Calculated properties

| formula | space group | system | functional | remark | result |
|---|---|---|---|---|---|
| Fe-Pt-Co-Ni compound FePtCoNi5 | P4/mmm | - | SevenNet-0 (machine-learned potential) | - | formation energy 0.02 eV/atom |
| Ni3TeO6-type ScSbMn2O6 | - | - | DFT-LDA | not the ground state; doubtful: it includes the strain energy of another functional's geometry | formation energy -2.11 eV/atom |
| rubidium yttrium bromide (Rb3YBr6) | R-3 | - | r²SCAN+rVV10 | - | V/N 39.5 Å³/atom |
| orthorhombic RuB2 | - | under biaxial strain of -0.5% in the (100) plane | HSE06 hybrid DFT | - | lowest zone-center optical phonon frequency (negative if imaginary) 150.5 cm^-1 |